compound; system; theory; remark; Cu 2p3/2 binding energy (referenced to the Fermi level, calibrated to one measured line) [eV]; Cu 2p3/2 core-level shift with respect to the substrate line [eV]
bare Cu(111); "surface Cu atom (bonded to 9 Cu, and to 2 C and Co of the adsorbate; 0.2 Å above the adsorbate-free surface's top heavy atom) beside intact adsorbed dicobalt hexacarbonyl tert-butylacetylene, coverage 0.67 per nm²"; PBEsol ΔSCF on r2SCAN+rVV10 geometries; "its lab check passed, but had no case like this; partly dissociated, with a bond stretched by over 18%"; 932.87; 0.06